Computed values

1. Pt2B (P6_3/mmc), under +3.38% shear between [0001] and [11-20]: r2SCAN (remark: without LO-TO splitting) highest zone-center phonon 522 cm-1
2. GaIn4Sb3Te3 (Pmm2): PBEsol volume 34.0 Å³/atom
3. Ta2Pb4O9 (P6_3/m): PBEsol formation energy -1.93 eV/atom
4. GaCuMgSr (R3m): MACE-MPA-0 (machine-learned potential) elastic constant C44 17.34 GPa, Poisson's ratio (Hill average) 0.271, longitudinal speed of sound in a polycrystal 3.753 km/s, transverse speed of sound in a polycrystal 2.104 km/s, elastic Debye temperature 237.9 K